First-principles data

- MgZnO2 (Cm), uniaxial [010] strain of +2.4%, laterally clamped: DFT (PBE) directional harmonic mean hole mass ⟨1/mh*⟩⁻¹ 0.848 m₀
- Sn2AsF (Pmn2_1): DFT (PBEsol) (remark: doubtful: the gap is so narrow that the bands may be inverted) directional harmonic mean hole mass ⟨1/mh*⟩⁻¹ 0.427 m₀
- MgZn3O4 (Amm2): LDA (VWN) directional harmonic mean hole mass ⟨1/mh*⟩⁻¹ 0.601 m₀
- YInAlN3 (P3m1), (0001) plane strained biaxially by -3%, remaining dimensions unchanged: WC directional harmonic mean hole mass ⟨1/mh*⟩⁻¹ 0.703 m₀
- SnCdSe2, two-dimensional crystal, +0.75% uniaxial strain along the shortest lattice vector: DFT (PBE) directional harmonic mean hole mass ⟨1/mh*⟩⁻¹ 0.697 m₀, elastic strain energy 0.156 meV/atom, σ2D (uniaxial, tensile positive) 0.183 N/m
- InAlO3 (R3c), +1% biaxial strain in the (10-10) plane: DFT (PBE) (remark: doubtful) directional harmonic mean hole mass ⟨1/mh*⟩⁻¹ 2.632 m₀
- Cd8S7Se (P3m1): vdW-DF2 directional harmonic mean hole mass ⟨1/mh*⟩⁻¹ 0.325 m₀
- wurtzite GaN, +2% (0001) biaxial strain: AM05 directional harmonic mean hole mass ⟨1/mh*⟩⁻¹ 0.354 m₀, elastic strain energy 11.41 meV/atom, average in-plane stress (tensile positive) 7.487 GPa; vs measured: unstrained GaN (P63mc): hole mass 0.6 m_e (density-of-states)
- In6GaP7 (R3m): DFT (PBE) directional harmonic mean hole mass ⟨1/mh*⟩⁻¹ 0.140 m₀
- LiBiI4 (Imma): DFT (PBE) (remark: doubtful) directional harmonic mean hole mass ⟨1/mh*⟩⁻¹ 1.560 m₀
- Hf3ZrS8 (Amm2): DFT (PBEsol) directional harmonic mean hole mass ⟨1/mh*⟩⁻¹ 0.347 m₀
- AlBN2 (P-4m2), +1% biaxial strain in the (110) plane: DFT (PBEsol) directional harmonic mean hole mass ⟨1/mh*⟩⁻¹ 0.695 m₀, elastic strain energy 2.141 meV/atom, average in-plane stress (tensile positive) 4.378 GPa